DFT results

beta-YAl3 (space group R-3m), (10-11) surface, ending in half a plane of YAl over Y
functional: r²SCAN
tensile surface stress averaged over directions: 1.4 N/m

zirconium disilicide (space group Fddd), (010) surface plane, Si-terminated, with Zr beneath
functional: r²SCAN
tensile surface stress averaged over directions: 1.7 N/m

BaSrCa₂Te₄ (space group P2/m), (111) surface plane, BaSrCa₂Te₄-terminated, with BaSrCa₂Te₄ beneath
functional: r2SCAN+rVV10
tensile surface stress averaged over directions: 0.7 N/m

KMo₃Te₃ (space group P6₃/m), (11-20) surface plane, Te-terminated, with Te and Mo beneath
functional: r2SCAN+rVV10
tensile surface stress averaged over directions: 0.1 N/m

Nb2Rh2GaSb (space group I-42d), (110) surface, ending in Nb2Rh2GaSb over Nb2Rh2GaSb
functional: r²SCAN
tensile surface stress averaged over directions: 1.4 N/m

MnPd₄ (space group I4/m), (101) surface plane, terminated by half a layer of Mn, with Pd beneath
functional: r²SCAN
tensile surface stress averaged over directions: 1.4 N/m

B1 columbium carbide, (110) surface plane, NbC-terminated, with NbC beneath
functional: r²SCAN
tensile surface stress averaged over directions: 1.8 N/m

Gd₂Mo₂C₃ (space group C2/m), (100) surface plane, terminated by half a layer of C, with Gd beneath
functional: r²SCAN
tensile surface stress averaged over directions: 0.0 N/m

niobium tetratelluride (space group P4/mcc), (100) surface plane, Te-terminated, with Te and Nb beneath
functional: r2SCAN+rVV10
tensile surface stress averaged over directions: 0.7 N/m

V₅Te₈ (space group C2/m), (11-1) surface plane, terminated by 2 Te, with V₂Te₂ beneath
functional: r2SCAN+rVV10
tensile surface stress averaged over directions: 0.6 N/m

Y3Cu4Sn4 (space group Immm), (011) surface, ending in YCu over Sn
functional: r²SCAN
tensile surface stress averaged over directions: -0.1 N/m

Ga₂SnTe (space group I-42d), (110) surface plane, Ga₂SnTe-terminated, with Ga₂SnTe beneath
functional: r2SCAN+rVV10
tensile surface stress averaged over directions: 0.5 N/m